formula, system, method, remark, result
CH3C(C)CCH3 adsorbate on Ru/Si-terminated RuSi(110) in the CsCl structure, -, rev-vdW-DF2, -, minimum bond length from adsorbed-species carbon to surface silicon 1.84 Å; minimum bond length from adsorbed-species carbon to surface ruthenium 2.04 Å; maximum C-C bond length within the adsorbate 1.51 Å
CH2CHCHCCH2 adsorbed at the (011) face of PtSi with Si termination (axis convention b < a < c), -, rev-vdW-DF2, -, minimum bond length from adsorbed-species carbon to surface silicon 1.89 Å; maximum C-C bond length within the adsorbate 1.49 Å
"CH3C(CH3)O/TiSi2(021) adsorption system (C49 phase, Si outermost layer, axes ordered a < c < b)", -, rev-vdW-DF2, the surface itself rearranges, minimum bond length from adsorbed-species carbon to surface silicon 1.97 Å; minimum bond length from adsorbed-species oxygen to surface titanium 1.81 Å; intra-adsorbate C–C bond length 1.52 Å; intra-adsorbate C–O bond length 1.42 Å
"Pt(MeCp)Me3 adsorbed on bare CoSi2(111), ending in a Si-Co-Si trilayer", "not dissociated, surface concentration 0.91E14 cm-2", r²SCAN+rVV10, -, "min. d(C–Si), adsorbate C to surface Si 2.20 Å; largest adsorption-induced change in Pt-C bond length 0.122 Å; largest change in C-C bond length on adsorption 0.049 Å; largest adsorption-induced change in C-H bond length 0.010 Å"
CH2NH adsorbed on Mo/Si-terminated tetragonal MoSi2(110), -, rev-vdW-DF2, -, minimum bond length from adsorbed-species carbon to surface silicon 1.95 Å; minimum bond length from adsorbed-species carbon to surface molybdenum 2.67 Å; minimum bond length from adsorbed-species nitrogen to surface silicon 1.84 Å; minimum bond length from adsorbed-species nitrogen to surface molybdenum 2.31 Å; longest intra-adsorbate C-H bond length 1.15 Å; intra-adsorbate C–N bond length 1.47 Å
CNH2 adsorbed on Si-terminated tetragonal WSi2(112), -, rev-vdW-DF2, -, minimum bond length from adsorbed-species carbon to surface silicon 1.84 Å; minimum bond length from adsorbed-species carbon to surface tungsten 2.41 Å; intra-adsorbate C–N bond length 1.39 Å; intra-adsorbate N–H bond length 1.02 Å
ring-C6 adsorbed on Ni-terminated δ-Ni2Si(100) (axes b < a < c), ring-C6: a ring of bare carbon atoms, rev-vdW-DF2, -, minimum bond length from adsorbed-species carbon to surface silicon 1.95 Å; minimum bond length from adsorbed-species carbon to surface nickel 1.92 Å; maximum C-C bond length within the adsorbate 1.54 Å
SiI3CH2CHCH2 adsorbed on the (111) facet of NiSi2 with Si as the terminating layer, -, rev-vdW-DF2, -, minimum bond length from adsorbed-species carbon to surface silicon 1.95 Å; maximum C-C bond length within the adsorbate 1.58 Å; intra-adsorbate C–Si bond length 1.90 Å; longest intra-adsorbate Si-I bond length 2.48 Å
CH3NCH2CH adsorbed on Ni/Si-terminated NiSi(111), -, rev-vdW-DF2, -, minimum bond length from adsorbed-species carbon to surface silicon 1.93 Å; minimum bond length from adsorbed-species nitrogen to surface silicon 1.73 Å; intra-adsorbate C–C bond length 1.53 Å; intra-adsorbate C–N bond length 1.46 Å
"CH3CHCHC/TiSi(210) adsorption system (Si-terminated surface, crystal axes chosen so that b < c < a)", -, rev-vdW-DF2, -, minimum bond length from adsorbed-species carbon to surface silicon 1.90 Å; minimum bond length from adsorbed-species carbon to surface titanium 2.07 Å; maximum C-C bond length within the adsorbate 1.50 Å; intra-adsorbate C–H bond length 1.10 Å
cyclo[C(CH2CH3)CH2CH2CH2CH2] adsorbed on Si-terminated IrSi(011) (axes b < a < c), -, rev-vdW-DF2, -, minimum bond length from adsorbed-species carbon to surface silicon 1.96 Å; maximum C-C bond length within the adsorbate 1.57 Å
CHCHCHCCH adsorbed on Si-terminated MnP-type RhSi(011) (axes b < a < c), -, rev-vdW-DF2, -, minimum bond length from adsorbed-species carbon to surface silicon 1.85 Å; minimum bond length from adsorbed-species carbon to surface rhodium 2.22 Å; longest intra-adsorbate C-H bond length 1.11 Å; maximum C-C bond length within the adsorbate 1.50 Å